splitting of the germanium model compound GeH₂(GeH₃)-GeH₃ at the Ge-Ge bond by the OH⁻ anion in water, explicit solvation by 2 extra waters, 1 molar etchant, direct channel, not via an adduct | r2SCAN-D4/SMD//B3LYP-D4 (remark: this method missed its lab check; the change with temperature is unreliable; ωB97M-V's barriers for Ge and SiGe are far above those from measured etch rates) | log10 of the per-bond transition state theory rate in s⁻¹ at 80 °C in 1 M etchant: -0.7
amorphous In-Ga-Zn-O (In:Ga:Zn = 3:2:1), In atom (bonded to 5 O at 2.04 to 2.27 Å), pristine, quenched model 7 | r2SCAN with semicore states (remark: such values missed their lab check, which had only other elements; a learned potential made the glass) | nuclear quadrupole interaction constant C_Q(¹¹⁵In): -287 MHz